Simulation summary

| compound | symmetry | theory | vibrational free energy (50 K) [meV/atom] | vibrational free energy (100 K) [meV/atom] | vibrational free energy (200 K) [meV/atom] | vibrational free energy (298 K) [meV/atom] | vibrational free energy (600 K) [meV/atom] | vibrational free energy (1000 K) [meV/atom] |
|---|---|---|---|---|---|---|---|---|
| KBa4Bi3O | I4/mcm, #140 | r2SCAN+rVV10 | 17 | 8 | -25 | -70 | -250 | -550 |
| MnIn2AlS6 | C2/c, #15 | r²SCAN | 39 | 36 | 20 | -6 | -128 | -348 |
| Cs3V2Cl9 | P6_3/mmc, #194 | r2SCAN+U+rVV10 | 27 | 21 | -3 | -38 | -189 | -448 |
| CaAgScF6 | P4_2nm, #102 | r²SCAN | 44 | 40 | 24 | -1 | -120 | -334 |
| SrCo3(P2O7)2 | P2_1/c, #14 | r2SCAN+U | 90 | 88 | 81 | 67 | -8 | -159 |
| Co2Te3O8 | C2/c, #15 | r2SCAN+U | 62 | 60 | 49 | 30 | -65 | -246 |
| Ca4Bi6O13 | Amm2 | r²SCAN | 49 | 46 | 32 | 8 | -102 | -306 |
| β-BBO | - | r²SCAN | 104 | 102 | 91 | 75 | -5 | -160 |
| ordered Mg0.5Cd0.5SnP2 | I-4, #82 | r2SCAN+rVV10 | 40 | 36 | 19 | -7 | -130 | -351 |
| perovskite sodium magnesium hydride | - | r²SCAN | 116 | 115 | 108 | 96 | 32 | -99 |
| Co(H2PO4)2·2H2O | P2_1/c, #14 | r2SCAN+U+rVV10 | 173 | 172 | 166 | 155 | 100 | -16 |
| LaFeAsO | P4/nmm | r²SCAN | 39 | 36 | 20 | -7 | -128 | -348 |